Compound & Space group & Functional & Bulk modulus [GPa] \\
\hline
tetragonal AgCaAs & I4$_1$md, tetragonal & r2SCAN meta-GGA & 60 \\